First-principles data

Crystal; Space group; System; Theory; Ionization potential [eV]
(10-11)-oriented hexagonal La2O3 surface; P-3m1, No. 164; 11.8 Å film; HISS+SOC; 3.1
(110)-oriented Al2SiS surface; I-42d, No. 122; 15.7 Å film; GGA-PBEsol; 5.1